Simulation summary

We ran DFT-r2SCAN on Ir2 Tc1 U1 in P4/mmm and found that its elastic shear modulus is 133 GPa and its Young's modulus is 344 GPa.
When the point defect H(i) in N1 Si1 Ti3 in Cmcm is calculated with DFT-r2SCAN, the binding energy of an extra hydrogen atom to the host lattice is 0.52 eV, the effective volume of one added hydrogen atom is 1.4 Å3 and the change in total magnetic moment of the cell on adding one H atom is 0.00 Bohr magnetons.
When the point defect Cl(i) in Al5 Ge1 in Cmmm is calculated with DFT-r2SCAN (remark: with the framework broken), the binding energy of an extra chlorine atom to the host lattice is -1.62 eV.
We ran DFT-r2SCAN on the (201) surface of Ca1 Pd4 Si2 in P4_2/mnm and found that its vacuum work function is 4.0 eV.
We ran DFT-r2SCAN on Be2 Ru1 Zn1 in P4/mmm and found that its current spin polarization P (majority minus minority) is 0.00 %, its lowest Drude plasma frequency in any crystal direction is 5.61 eV, its largest principal plasma frequency is 6.76 eV, its ρλ figure of merit is 9.6 10⁻¹⁶ Ω m², its (ρλ)_min (best transport axis) is 8.6 10⁻¹⁶ Ω m² and its ρλ figure of merit along the least favorable axis is 12.5 10⁻¹⁶ Ω m².
When Mn5 Si1 in C2/m is calculated with DFT-r2SCAN, the calculated density is 6.12 g/cc, the E_hull (compound itself excluded from the hull) is 71 meV/atom, the crystal binding energy relative to isolated atoms is 3.58 eV per atom and the Fermi-level density of states is 0.76 per eV per atom.
We ran r²SCAN+rVV10 on AgBi15Ge16Te48 in C2 and found that its calculated density is 6.50 g/cc, its E_hull (compound itself excluded from the hull) is 9 meV/atom, its crystal binding energy relative to isolated atoms is 3.00 eV per atom and its Fermi-level density of states is 0.18 per eV per atom.
When Cu2CoO4 in Fd-3m is calculated with r²SCAN+U+rVV10, the average volume per atom is 10 A^3/atom.